Simulation summary

1. ZnCd5S4Se2 (Cm): r2SCAN meta-GGA hole effective mass (harmonic mean over directions) 0.386 m_e
2. ScInW2O8 (P-3m1): TASK (remark: doubtful) hole effective mass (harmonic mean over directions) 2.451 m_e
3. Cd6Te5Se (Cm): SCAN+rVV10 hole effective mass (harmonic mean over directions) 0.190 m_e
4. BaBi2O6 (P-31m): TASK (remark: doubtful) hole effective mass (harmonic mean over directions) 2.288 m_e
5. NaMgBN2 (I-4m2): OFR2 hole effective mass (harmonic mean over directions) 1.430 m_e
6. LaSc2In3N6 (P3m1): r2SCAN meta-GGA (remark: doubtful) hole effective mass (harmonic mean over directions) 0.505 m_e
7. NbFeP (F-43m): DFT-LDA hole effective mass (harmonic mean over directions) 0.876 m_e
8. ordered SrSe0.25S0.75 (Cmmm): r2SCAN meta-GGA hole effective mass (harmonic mean over directions) 0.541 m_e, ω_max(Γ) of the simulation cell 237.6 1/cm
9. SrMg4O5 (C2/m): DFT (PBEsol) hole effective mass (harmonic mean over directions) 0.918 m_e, G_Hill 71.09 GPa, polycrystalline Young's modulus (Hill) 172.6 GPa, ω_max(Γ) of the simulation cell 583.7 1/cm, Hill-averaged Poisson ratio 0.214, polycrystalline P-wave velocity 7.036 km s⁻¹
10. ordered Mg0.8Zn0.2O (I4/mmm): r2SCAN meta-GGA hole effective mass (harmonic mean over directions) 0.844 m_e
11. LaHfTaO6 (P42nm): r2SCAN meta-GGA hole effective mass (harmonic mean over directions) 4.397 m_e
12. CdSbSe3 (R-3): mBEEF hole effective mass (harmonic mean over directions) 0.734 m_e
13. KAgTe (P4/nmm): BEEF-vdW hole effective mass (harmonic mean over directions) 0.375 m_e
14. Ba2TeSe2S (P1): mBEEF (remark: doubtful: the gap is so narrow that the bands may be inverted) hole effective mass (harmonic mean over directions) 0.033 m_e
15. GaAlB2N4 (Cm): WC hole effective mass (harmonic mean over directions) 0.808 m_e
16. YScLu4Ta2O14 (C2/m): GAM hole effective mass (harmonic mean over directions) 1.733 m_e
17. Sr2ZnO2ClBr (I4mm): DFT (PBEsol) hole effective mass (harmonic mean over directions) 0.715 m_e, G_Hill 30.78 GPa, polycrystalline Young's modulus (Hill) 76.83 GPa, second-order elastic constant C11 125.4 GPa, second-order elastic constant C12 78.00 GPa
18. NaSc2BiO6 (R3): DFT (PBEsol) (remark: doubtful) hole effective mass (harmonic mean over directions) 4.604 m_e
19. KRb3Pd2H4 (Amm2): DFT (PBEsol) hole effective mass (harmonic mean over directions) 1.651 m_e, G_Hill 8.67 GPa, polycrystalline Young's modulus (Hill) 22.18 GPa, ω_max(Γ) of the simulation cell 1703 1/cm, ΔE_mix vs. I4/mmm Rb2PdH2 and I4/mmm K2PdH2 3.217 meV per atom, Hill-averaged Poisson ratio 0.280
20. InSbSSe2 (P3m1): DFT-LDA hole effective mass (harmonic mean over directions) 0.473 m_e, G_Hill 17.62 GPa, polycrystalline Young's modulus (Hill) 46.20 GPa, second-order elastic constant C11 92.82 GPa, second-order elastic constant C12 35.90 GPa
21. LuAlBr6 (C2): r2SCAN+D3(BJ) hole effective mass (harmonic mean over directions) 1.323 m_e, ω_max(Γ) of the simulation cell 299.7 1/cm
22. scandium(III) telluride (R-3): TASK hole effective mass (harmonic mean over directions) 0.252 m_e
23. Rb2Li2HfSe4 (C222): vdW-DF2 hole effective mass (harmonic mean over directions) 1.027 m_e
24. CdGa2SnO6 (P-3m1): TASK hole effective mass (harmonic mean over directions) 1.583 m_e